| formula | symmetry | functional | interband ε_2 averaged over 800–2500 nm |
|---|---|---|---|
| V5As | Cmmm | r²SCAN | 51 |
| Nb2WS6 | C2/m, monoclinic | r2SCAN+rVV10 | 9.1 |
| SrCaLa2Ir | P4/mmm, tetragonal | r²SCAN | 27 |
| YCuP2 | Fmm2 | r²SCAN | 10 |